transition-state theory on HSE06-D3(BJ)//r2SCAN+rVV10 gives bis(cyclopentadienyl)dihydridomolybdenum adsorbed on amorphous HfO₂ surface bearing 6.7 OH groups per nm² (surface cell area 1.19 nm², p = 10 Pa) (remark: not checked against measurements; one patch of a glass that a learned potential made) a log10 of the equilibrium fractional coverage by the intact molecule, ignoring reactions (250 °C) of 0.0.